DFT results

Crystal	Case	Functional	Remark	Specific resistance of one spin channel alone (spin up) [fΩ m²]	Specific resistance of one spin channel alone (spin down) [fΩ m²]
Co at the Σ5 [001] symmetric tilt grain boundary with (310) boundary plane in fcc Cu	replacing Cu, 1.24 solute atoms per nm²	LDA + Landauer transport	the same calculation in r2SCAN missed its lab check on pure metals' clean boundaries; the functionals differ widely on the added resistance; what a magnetic solute adds depends strongly on the functional; may not be converged	0.313	0.722